Calculated properties

When MgPbSnSe3 (11-20) (P3m1, trigonal) (4.1 Å slab) is calculated with WC (remark: doubtful: it includes the strain energy of another functional's geometry), the surface energy per unit area is 0.2 J m-2.

We ran DFT-r2SCAN on Y incorporated on the Ru sublattice (Y_Ru) in ruthenium(IV) oxide (Pa-3, cubic) (1-in-8 replacement) and found that its a-axis length is 4.920 Å, its average of the 6 shortest interatomic distances from the doping site is 2.219 Å and its volume change per atom is 5.098 %.

We ran DFT-HSE06 on a slab model of the (010) surface of MgNi5 (approximately 11 Å thick, with Pt on the outermost Ni sites) and found that its calculated bandgap energy is 0.0 eV.

When Ni incorporated on the Fe sublattice (Ni_Fe) in Sc3FeSi3 (C2/m, monoclinic) (1-in-6 replacement) is calculated with r2SCAN+rVV10, the energy of substitution is -0.9 eV.

We ran SG4 on Cd2HgZn2Se5 (R3m, rhombohedral) (remark: doubtful: it includes the strain energy of another functional's geometry) and found that its enthalpy of formation is -0.5 eV atom⁻¹.

When YGaGe (P3m1, trigonal) is calculated with DFT-PBEsol, the density of states N(E) averaged over approximately E_F ± 0.4 eV is 0.193 states/eV per atom.

When Mg2Zn3S3Te2 (R3m, rhombohedral) is calculated with PET-OMAD-S (machine-learned potential), the volume per atom is 24 Å3/atom.

When MnPt2Zn8 (0 1 0) (Immm, orthorhombic) (7.0 Å slab) is calculated with DFT-HSE06 (remark: not the ground state), the density of states N(E) averaged over approximately E_F ± 0.2 eV is 0.287 states/eV per atom, the spin polarization near the Fermi level is -7.06 % and the largest on-site spin moment is 4.355 μ_B.

We ran PET-MAD-S 1.6 (machine-learned potential) on Ba8AuIn2 (1 1 0) (C2/m, monoclinic) (11.2 Å slab) and found that its surface energy per unit area is 0.5 J m-2.

We ran r2SCAN+D3(BJ)-ATM on Ag2Cu2In (10-11) (R-3m, rhombohedral) (10.0 Å slab) (remark: doubtful: it includes the strain energy of another functional's geometry) and found that its surface energy per unit area is 0.7 J m-2.

When Zn substituting for Mn in Cs2MnF5 (P4/mmm) (1 in 4) is calculated with TASK (remark: not the ground state), the net spin magnetisation per cell is 11 μ_B and the largest on-site spin moment is 3.798 μ_B.

When the (100) surface of ScTaGa (P4/nmm) (9.7 Å film) is calculated with DFT-r2SCAN, the density of states N(E) averaged over approximately E_F ± 0.2 eV is 0.824 states/eV per atom.

We ran DFT-r2SCAN on a neutral P vacancy in rock-salt ScP (Fm-3m) (32-atom cell) and found that its density of states N(E) averaged over approximately E_F ± 0.4 eV is 0.218 states/eV per atom.

When Pd2CuIn (I4/mmm, tetragonal) is calculated with DFT-PBEsol, the calculated bandgap energy is 0.0 eV.

We ran DFT-HSE06 on Au2Ag6Sb (0 1 0) (Immm, orthorhombic) (4.3 Å slab) and found that its density of states N(E) averaged over approximately E_F ± 0.2 eV is 0.294 states/eV per atom.

We ran PET-OMat-S (machine-learned potential) on Hg5S3Se2 (C2, monoclinic) and found that its volume per atom is 28 Å3/atom.

When Sb incorporated on the Ta sublattice (Sb_Ta) in B-tantala (C2/c, monoclinic) (1-in-8 replacement) is calculated with DFT-HSE06, the calculated largest eigenvalue gap in the neighborhood of the Fermi level is 4.578 eV and the calculated E_LUMO − E_HOMO is 4.578 eV. Experiment gives undoped Ta2O5 (phase not stated) a band gap of 4.0 eV (approximate).

We ran r2SCAN+SOC on Ag8As (1 0 0) (I4/mmm, tetragonal) (4.3 Å slab) and found that its work function Φ is 4.0 eV.

When SrPuO4 (R-3m, rhombohedral) is calculated with SOGGA (remark: doubtful), the density of states N(E) averaged over approximately E_F ± 0.4 eV is 0.637 states/eV per atom and the spin polarization near the Fermi level is 100 %.

We ran DFT-r2SCAN on the (11-20) surface of Ba2IrNiZn6 (R-3m) (6.6 Å film) and found that its work function Φ is 3.3 eV.

We ran r2SCAN+SOC on Ca3La2 (R-3m) (remark: doubtful: it includes the strain energy of another functional's geometry) and found that its enthalpy of formation is 0.0 eV atom⁻¹.

When Mg4RhAu2Ag (R-3m, rhombohedral) is calculated with DFT-HSE06, the density of states N(E) averaged over approximately E_F ± 0.4 eV is 0.274 states/eV per atom.

When a neutral Sr interstitial in SrZr2Pt2 (I4/mmm) (25-atom cell, from the pure elements) is calculated with DFT-PBEsol, the formation energy is 3.4 eV.

When Ti2PS2 (R-3m, rhombohedral) is calculated with DFT-r2SCAN, the density of states N(E) averaged over approximately E_F ± 0.2 eV is 0.467 states/eV per atom.

We ran DFT-r2SCAN on Mg incorporated on the vanadium sublattice (Mg_V) (site 1 of 3) in TiV3O6 (R3m, rhombohedral) (1-in-9 replacement) (remark: doubtful: the cells may be in different spin or electronic states, so their differences needn't come from the stated change) and found that its density of states N(E) averaged over approximately E_F ± 0.4 eV is 0.311 states/eV per atom.

When MgCoGa2 (P2_1/c, monoclinic) is calculated with DFT-PBEsol, the volume per atom is 15 Å3/atom.

We ran DFT-PBEsol on the (100) surface of ZrSbSe (Immm) (5.6 Å film) and found that its work function Φ is 3.6 eV.

When IrCo5 (10-10) (P-62m, hexagonal) (15.1 Å slab) is calculated with DFT-HSE06, the magnetic moment per atom is 1.8 Bohr magnetons per atom.

We ran mBEEF on CaMo2O6 (C2/m) and found that its calculated bandgap energy is 0.8 eV.

We ran DFT-r2SCAN on In3Ga2Sb5 (1 0 0) (I-4m2, tetragonal) (4.5 Å slab) and found that its surface energy per unit area is 0.4 J m-2.

When Sb incorporated on the Bi sublattice (Sb_Bi) (site 2 of 2) in Ag2Bi2O2SSe (P4mm, tetragonal) (1-in-8 replacement) is calculated with HSE06+D3(BJ), the energy of substitution is 0.3 eV.

We ran MACE-MPA-0 (machine-learned potential) on a neutral Al vacancy defect (Vac_Al) in AlBN2 (P-4m2, tetragonal) (32-atom cell, chemical potentials of the pure elements) and found that its formation energy is 5.7 eV.